Ir(CH3C(O)CC(CH3)O)/Ir(111) / rev-vdW-DF2 / shortest bond from adsorbate Ir to surface Ir 2.40 Å / shortest bond from adsorbate C to surface Ir 2.11 Å / shortest bond from adsorbate O to surface Ir 2.08 Å / longest C-C bond length within the adsorbate 1.52 Å / Ir-O bond length within the adsorbate 1.90 Å / longest C-O bond length within the adsorbate 1.42 Å